{"formula": "Cs₂BeTiS₄", "sg": "Fddd", "xc": "r2SCAN+rVV10", "distance to the next valence band [eV]": 0.00}
{"formula": "Hf4Co7Si6", "sg": "Im-3m", "xc": "r2SCAN meta-GGA", "interband ε2 (3 eV)": 16, "interband ε2 (5 eV)": 11}
{"formula": "CaYRh", "sg": "I4mm", "xc": "r2SCAN+rVV10", "unscreened plasma energy of free electrons [eV]": 3.39, "least unscreened plasma energy over polarisations [eV]": 3.27, "lowest plasmon [eV]": 11.19, "plasmonic quality −ε1/ε2 at 633 nm": 0.51, "sunlight absorbed by an opaque piece [%]": 43, "daylight through a 10 nm film [%]": 42}
{"formula": "Cs₂KU₂O₇", "sg": "Cmcm", "xc": "r2SCAN+U", "electrons per atom (filled shells, Cs 5p)": 5.9, "band centre from the valence band top (filled shells, Cs 5p) [eV]": -8.05, "electrons per atom (filled shells, K 3p)": 6.0, "band centre from the valence band top (filled shells, K 3p) [eV]": -12.91, "electrons per atom (filled shells, U 6d)": 1.7, "band centre from the valence band top (filled shells, U 6d) [eV]": -3.86}
{"formula": "C₈H₁₃NO₃S", "sg": "P2₁", "xc": "r2SCAN+rVV10", "energy above hull [meV/atom]": 196, "cohesive energy [eV/atom]": 4.46, "density [g/cm³]": 1.58}
{"formula": "C₁₅H₁₉NO", "sg": "P1̄", "xc": "r2SCAN+rVV10", "volume [Å³ per atom]": 8}
{"formula": "Sc₁₁Mg₉Ni₄", "sg": "Cmmm", "xc": "r2SCAN meta-GGA", "volume [Å³ per atom]": 21}
{"formula": "LaPd₂In", "sg": "Pmma", "xc": "r2SCAN meta-GGA", "nearest neighbours (Pd–In) [Å]": 2.67, "nearest neighbours (Pd–Pd) [Å]": 2.81, "nearest neighbours (La–Pd) [Å]": 2.90}